First-principles data

We ran HSE06 on r2SCAN+rVV10 geometries on 2H-MoSe2 (P63/mmc) doped on the Se site to F/(F + Se) = 6.25% (2.0×10²¹ cm⁻³) (3D bulk layered phase, charge-neutral ordered dopants, undoped r2SCAN+rVV10 cell, dopant site with only a mirror plane (m), no spin-orbit) (remark: not checked against measurements; another form is close in energy, and other methods may prefer it; the conduction band edge is ill-defined) and found that its shift on doping of the fourth-lowest level into which the conduction band edge splits (majority spin) is 0.226 eV and its spectral weight of the fourth-lowest level into which the conduction band edge splits (majority spin) is 22 %.
We ran r2SCAN-D4/SMD//B3LYP-D4 with no outer waters on the aqueous conversion of [MoO2(C2HO4)2(H2O)] (distorted octahedral, singlet, ligand bound by 3 carboxyl O, protonated at carboxyl O ×2) to [MoO2(C2HO4)2(H2O)2] (octahedral, singlet, ligand bound by 2 carboxyl O, protonated at carboxyl O ×2) (balanced by liquid water; ligand, in any protonation state: oxalate) (remark: not checked against measurements) and found that its standard free energy change ΔG° at 25 °C is 16.9 kJ mol⁻¹.
We ran r2SCAN on F on O's site next to Ga on Al's site in α-Al2O3 (R-3c) (in its lowest form at each charge) (remark: not checked against measurements) and found that its lowest diagonal component of the elastic dipole tensor in its principal axes, for charge state +1 and a Fermi level at the valence band edge (positive if it swells the crystal) is 2.4 eV, its second-largest principal value of the elastic dipole tensor P_ij at q = +1 with the Fermi level at the valence band edge (positive sign for expansion) is 6.3 eV and its largest principal value of the elastic dipole tensor in charge state +1 with the Fermi level at the VBM (positive for lattice expansion) is 11.9 eV.
We ran r2SCAN on an H atom (neighbours Ga at 1.66 Å (which has 3 O), Zn at 1.76 Å (3 O); nearest O at 2.64 and 2.77 Å) at an O vacancy holding one H (charge +1; as H on metal; the missing O was bonded to 1 Ga and 2 Zn; nearest metals Ga at 1.7 Å, Zn at 1.9 Å, Zn at 3.3 Å, Zn at 3.3 Å and Ga at 3.3 Å) in amorphous Ga-Zn-O with Ga:Zn = 1:2 (remark: such values missed their lab check, which had only other elements; a learned potential made the glass) and found that its C_Q(²H) is 0.080 MHz and its asymmetry η_Q of the quadrupole coupling tensor is 0.12.